Calculated properties

La3Y (I4/mmm) | r2SCAN meta-GGA | imaginary part of the interband dielectric function at 3 eV 8.7 | imaginary part of the interband dielectric function at 5 eV 2.9
monoclinic AgLa₈Mg₂ (#12) | r2SCAN meta-GGA | imaginary part of the interband dielectric function at 3 eV 8.1 | imaginary part of the interband dielectric function at 5 eV 3.3